DFT results

Gd4Ca3O9 (space group R3, No. 146) | r2SCAN | cell volume per atom 15.7 Å³/atom